Simulation summary

According to DFT-r2SCAN, Sn2PdSr [Cmcm, orthorhombic] has a single-crystal elastic constant C44 of 33.2 GPa, a single-crystal elastic constant C55 of 26.0 GPa and a single-crystal elastic constant C66 of 20.1 GPa.
According to r2SCAN+rVV10, Ac4N2Te2S [C2/m, monoclinic] has a single-crystal elastic constant C11 of 82.4 GPa, a single-crystal elastic constant C12 of 35.3 GPa, a single-crystal elastic constant C13 of 25.8 GPa, a single-crystal elastic constant C22 of 104 GPa, a single-crystal elastic constant C23 of 38.2 GPa and a single-crystal elastic constant C33 of 96.5 GPa.
At the DFT-r2SCAN level, InPd7 [I4/mmm, tetragonal] shows a single-crystal elastic constant C11 of 193 GPa, a single-crystal elastic constant C12 of 168 GPa, a single-crystal elastic constant C13 of 158 GPa, a single-crystal elastic constant C33 of 200 GPa, a single-crystal elastic constant C44 of 74.0 GPa and a single-crystal elastic constant C66 of 76.2 GPa.
According to r2SCAN+rVV10, CdAg2GeTe3Se [Cm, monoclinic] has a single-crystal elastic constant C46 of 0.1 GPa.
At the r2SCAN+U level, MnTiO4 [P21/c] shows a single-crystal elastic constant C11 of 377 GPa, a single-crystal elastic constant C12 of 196 GPa, a single-crystal elastic constant C13 of 137 GPa, a single-crystal elastic constant C22 of 307 GPa, a single-crystal elastic constant C23 of 176 GPa and a single-crystal elastic constant C33 of 442 GPa.
According to DFT-r2SCAN, Cu2IrMg8 [C2/m, monoclinic] has a single-crystal elastic constant C11 of 86.7 GPa, a single-crystal elastic constant C12 of 24.5 GPa, a single-crystal elastic constant C13 of 37.5 GPa, a single-crystal elastic constant C22 of 107 GPa, a single-crystal elastic constant C23 of 43.6 GPa and a single-crystal elastic constant C33 of 118 GPa.
At the r2SCAN+rVV10 level, C10H8N2O [P-1] shows a single-crystal elastic constant C24 of -4.0 GPa, a single-crystal elastic constant C25 of 0.3 GPa, a single-crystal elastic constant C26 of 2.5 GPa, a single-crystal elastic constant C34 of 0.8 GPa, a single-crystal elastic constant C35 of 2.3 GPa and a single-crystal elastic constant C36 of 1.4 GPa.
According to DFT-r2SCAN, AuIr3LaB [P6/mmm, hexagonal] has a single-crystal elastic constant C11 of 311 GPa, a single-crystal elastic constant C12 of 142 GPa, a single-crystal elastic constant C13 of 146 GPa, a single-crystal elastic constant C33 of 321 GPa and a single-crystal elastic constant C44 of 61.3 GPa.
According to r2SCAN+U, La5Ti4O15 [P21/c] has a single-crystal elastic constant C44 of 49.9 GPa, a single-crystal elastic constant C55 of 55.0 GPa, a single-crystal elastic constant C66 of 82.0 GPa, a single-crystal elastic constant C15 of 6.3 GPa, a single-crystal elastic constant C25 of 7.1 GPa and a single-crystal elastic constant C35 of 5.3 GPa.
According to DFT-r2SCAN, Fe2B7 [Pbam] has a single-crystal elastic constant C44 of 204 GPa, a single-crystal elastic constant C55 of 244 GPa and a single-crystal elastic constant C66 of 248 GPa.
At the DFT-r2SCAN level, Pd2MnZn2O8 [C2/m, monoclinic] shows a single-crystal elastic constant C11 of 194 GPa, a single-crystal elastic constant C12 of 82.8 GPa, a single-crystal elastic constant C13 of 123 GPa, a single-crystal elastic constant C22 of 311 GPa, a single-crystal elastic constant C23 of 113 GPa and a single-crystal elastic constant C33 of 261 GPa.
According to r2SCAN+rVV10, Ba4RhCu2Zn [P-6m2] has a single-crystal elastic constant C11 of 42.9 GPa, a single-crystal elastic constant C12 of 22.7 GPa, a single-crystal elastic constant C13 of 7.5 GPa, a single-crystal elastic constant C33 of 25.1 GPa and a single-crystal elastic constant C44 of 1.6 GPa.
At the r2SCAN+rVV10 level, Y4GeSiTe2 [P2/m, monoclinic] shows a single-crystal elastic constant C46 of 17.4 GPa.
At the DFT-r2SCAN level, InCuSeS [I212121, orthorhombic] shows a single-crystal elastic constant C11 of 85.8 GPa, a single-crystal elastic constant C12 of 57.5 GPa, a single-crystal elastic constant C13 of 56.7 GPa, a single-crystal elastic constant C22 of 87.2 GPa, a single-crystal elastic constant C23 of 57.1 GPa and a single-crystal elastic constant C33 of 87.9 GPa.
According to DFT-r2SCAN, Pt4MnSr2Si3 [P-4m2, tetragonal] has a single-crystal elastic constant C11 of 173 GPa, a single-crystal elastic constant C12 of 84.8 GPa, a single-crystal elastic constant C13 of 103 GPa, a single-crystal elastic constant C33 of 174 GPa, a single-crystal elastic constant C44 of 57.3 GPa and a single-crystal elastic constant C66 of 17.3 GPa.
According to r2SCAN+rVV10, USr2Tl3Te6 [C2/m, monoclinic] has a single-crystal elastic constant C44 of 22.4 GPa, a single-crystal elastic constant C55 of 23.6 GPa, a single-crystal elastic constant C66 of 16.2 GPa, a single-crystal elastic constant C15 of -8.9 GPa, a single-crystal elastic constant C25 of 9.7 GPa and a single-crystal elastic constant C35 of 0.4 GPa.
According to DFT-r2SCAN, Zn4Ni2Ca3 [C2/m, monoclinic] has a single-crystal elastic constant C46 of 0.2 GPa.
According to DFT-r2SCAN, Fe2Zr3Si4 [C2/m, monoclinic] has a single-crystal elastic constant C46 of 0.7 GPa.
According to DFT-r2SCAN, Zr4HfSc2 [R3m, rhombohedral] has a single-crystal elastic constant C11 of 148 GPa, a single-crystal elastic constant C12 of 54.3 GPa, a single-crystal elastic constant C13 of 49.0 GPa, a single-crystal elastic constant C33 of 147 GPa, a single-crystal elastic constant C44 of 38.9 GPa and a single-crystal elastic constant C14 of 2.1 GPa.
At the DFT-r2SCAN level, Ba3Pt8Sn [R3m] (remark: elastically unstable) shows a single-crystal elastic constant C11 of 123 GPa, a single-crystal elastic constant C12 of 99.0 GPa, a single-crystal elastic constant C13 of 73.2 GPa, a single-crystal elastic constant C33 of 198 GPa, a single-crystal elastic constant C44 of 12.3 GPa and a single-crystal elastic constant C14 of 21.3 GPa.
According to DFT-r2SCAN, In3Ir2Sc3 [P-62m, hexagonal] has a single-crystal elastic constant C11 of 182 GPa, a single-crystal elastic constant C12 of 86.3 GPa, a single-crystal elastic constant C13 of 78.3 GPa, a single-crystal elastic constant C33 of 149 GPa and a single-crystal elastic constant C44 of 55.4 GPa.
At the DFT-r2SCAN level, Ga4Fe2Zr3 [C2/m, monoclinic] shows a single-crystal elastic constant C11 of 202 GPa, a single-crystal elastic constant C12 of 99.1 GPa, a single-crystal elastic constant C13 of 54.2 GPa, a single-crystal elastic constant C22 of 226 GPa, a single-crystal elastic constant C23 of 65.8 GPa and a single-crystal elastic constant C33 of 236 GPa.
At the DFT-r2SCAN level, Mo6WTa2 [C2/m, monoclinic] shows a single-crystal elastic constant C46 of 25.3 GPa.
At the DFT-r2SCAN level, GaNb4C2S [P-6m2, hexagonal] shows a single-crystal elastic constant C11 of 321 GPa, a single-crystal elastic constant C12 of 89.7 GPa, a single-crystal elastic constant C13 of 153 GPa, a single-crystal elastic constant C33 of 293 GPa and a single-crystal elastic constant C44 of 139 GPa.
According to DFT-r2SCAN, Co2Fe5 [C2/m, monoclinic] has a single-crystal elastic constant C46 of -28.2 GPa.
At the DFT-r2SCAN level, PtNi2Se4 [P-1, triclinic] shows a single-crystal elastic constant C24 of -16.7 GPa, a single-crystal elastic constant C25 of -0.4 GPa, a single-crystal elastic constant C26 of -17.2 GPa, a single-crystal elastic constant C34 of -2.9 GPa, a single-crystal elastic constant C35 of 22.2 GPa and a single-crystal elastic constant C36 of 0.8 GPa.
At the DFT-r2SCAN level, KN3O4 [P21/c] shows a single-crystal elastic constant C11 of 36.3 GPa, a single-crystal elastic constant C12 of 15.6 GPa, a single-crystal elastic constant C13 of 12.1 GPa, a single-crystal elastic constant C22 of 24.4 GPa, a single-crystal elastic constant C23 of 8.9 GPa and a single-crystal elastic constant C33 of 38.5 GPa.
According to r2SCAN+rVV10, C7H10N2O2 [P-1, triclinic] has a single-crystal elastic constant C45 of 3.5 GPa, a single-crystal elastic constant C46 of 2.6 GPa and a single-crystal elastic constant C56 of 1.9 GPa.
According to DFT-r2SCAN, Sc4PS4 [I4/m, tetragonal] has a single-crystal elastic constant C11 of 164 GPa, a single-crystal elastic constant C12 of 25.3 GPa, a single-crystal elastic constant C13 of 37.4 GPa, a single-crystal elastic constant C33 of 196 GPa, a single-crystal elastic constant C44 of 45.6 GPa and a single-crystal elastic constant C66 of 52.7 GPa.
According to r2SCAN+rVV10, C7H6CuMo2N4O7 [P-1, triclinic] has a single-crystal elastic constant C45 of -1.3 GPa, a single-crystal elastic constant C46 of -6.1 GPa and a single-crystal elastic constant C56 of -1.0 GPa.
According to DFT-r2SCAN, SnIn2Pd2 [Pmmn, orthorhombic] has a single-crystal elastic constant C44 of 38.0 GPa, a single-crystal elastic constant C55 of 39.1 GPa and a single-crystal elastic constant C66 of 24.3 GPa.
At the r2SCAN+rVV10 level, Bi2CdCs4 [R-3m, rhombohedral] shows a single-crystal elastic constant C11 of 16.5 GPa, a single-crystal elastic constant C12 of 7.5 GPa, a single-crystal elastic constant C13 of 5.7 GPa, a single-crystal elastic constant C33 of 24.4 GPa, a single-crystal elastic constant C44 of 2.1 GPa and a single-crystal elastic constant C14 of 0.0 GPa.